| Formula | Symmetry | Method | Result |
|---|---|---|---|
| Cs2Se2Cl | C2/m, monoclinic | r2SCAN+rVV10 | imaginary part of the dielectric constant due to interband transitions at 3 eV 2.0; imaginary part of the dielectric constant due to interband transitions at 5 eV 3.2 |
| Sc2Ir | Pnma | DFT-r2SCAN | imaginary part of the dielectric constant due to interband transitions at 3 eV 14; imaginary part of the dielectric constant due to interband transitions at 5 eV 9.6 |
| Ag3InGa9 | C2/m | DFT-r2SCAN | imaginary part of the dielectric constant due to interband transitions at 0.5 eV 187; imaginary part of the dielectric constant due to interband transitions at 0.75 eV 140; imaginary part of the dielectric constant due to interband transitions at 1 eV 103; imaginary part of the dielectric constant due to interband transitions at 1.25 eV 73; imaginary part of the dielectric constant due to interband transitions at 1.5 eV 49; imaginary part of the dielectric constant due to interband transitions at 2 eV 24 |
| HfZr2Ni4Ge4 | Immm, orthorhombic | DFT-r2SCAN | imaginary part of the dielectric constant due to interband transitions at 0.5 eV 47; imaginary part of the dielectric constant due to interband transitions at 0.75 eV 34; imaginary part of the dielectric constant due to interband transitions at 1 eV 30; imaginary part of the dielectric constant due to interband transitions at 1.25 eV 29; imaginary part of the dielectric constant due to interband transitions at 1.5 eV 25; imaginary part of the dielectric constant due to interband transitions at 2 eV 20 |
| Sr2CaPd3Sb4 | P-4m2, tetragonal | r2SCAN+rVV10 | imaginary part of the dielectric constant due to interband transitions at 0.5 eV 54; imaginary part of the dielectric constant due to interband transitions at 0.75 eV 29; imaginary part of the dielectric constant due to interband transitions at 1 eV 21; imaginary part of the dielectric constant due to interband transitions at 1.25 eV 15; imaginary part of the dielectric constant due to interband transitions at 1.5 eV 7.6; imaginary part of the dielectric constant due to interband transitions at 2 eV 7.3 |
| Nb2V3Ge | P63/mmc, hexagonal | DFT-r2SCAN | imaginary part of the dielectric constant due to interband transitions at 0.5 eV 102; imaginary part of the dielectric constant due to interband transitions at 0.75 eV 55; imaginary part of the dielectric constant due to interband transitions at 1 eV 45; imaginary part of the dielectric constant due to interband transitions at 1.25 eV 39; imaginary part of the dielectric constant due to interband transitions at 1.5 eV 36; imaginary part of the dielectric constant due to interband transitions at 2 eV 27 |
| Pd4In | C2/m, monoclinic | DFT-r2SCAN | imaginary part of the dielectric constant due to interband transitions at 3 eV 9.8; imaginary part of the dielectric constant due to interband transitions at 5 eV 5.6 |
| Ti3TcRh2 | P4/mmm, tetragonal | DFT-r2SCAN | imaginary part of the dielectric constant due to interband transitions at 3 eV 25; imaginary part of the dielectric constant due to interband transitions at 5 eV 13 |